DFT results

Q: What does PBEsol give for palladium dibromide (space group Pa-3, cubic)?
A: The unit cell dimension a is 6.385 Å, the mass density is 6.792 g cm⁻³ and the average distance from each atom to its closest neighbor is 2.610 Å.
As measured, PdBr2 (P21/c) has a density of 5.17 g/cm³ (289 K).

Q: What does PBEsol give for ordered AlP0.8As0.2 (space group R-3m, rhombohedral)?
A: The E_f is -0.3 eV atom⁻¹.

Q: What does BEEF-vdW give for Rb2K2AuBr2Cl (space group P2/m, monoclinic) (+2.4% biaxial strain parallel to (001))?
A: The atomic volume is 42 Å^3/atom.

Task: estimate the r2SCAN result for Si4C3Ge (space group Pm).
Answer: density of states N(E) averaged over approximately EF ± 0.2 eV 0.093 states/eV per atom

Task: estimate the HSE06 result for Mg5Ni3O8 (space group R-3m, rhombohedral) (parallel (FM) spin order).
Answer: calculated VBM–CBM gap 4.9 eV

Task: estimate the rev-vdW-DF2 result for ZrSe3 (space group P21/m) (+1.6% uniaxial strain along [001]) (remark: doubtful: the gap is so narrow that the bands may be crossed or inverted).
Answer: calculated VBM–CBM gap 0.1 eV
As measured, unstrained ZrSe3 (ZrSe3 type, P21/m) has an optical gap of 1.25 eV.

Q: What does PBEsol give for Pt3Pd2In (space group Fddd, orthorhombic) (pressurized to 2.5 GPa)?
A: The atomic volume is 15 Å^3/atom.

Q: What does GW (G0W0 from HSE06) give for Ag2HfSeO6 (space group Fm-3m, cubic)?
A: The calculated Eg^dir is 3.957 eV.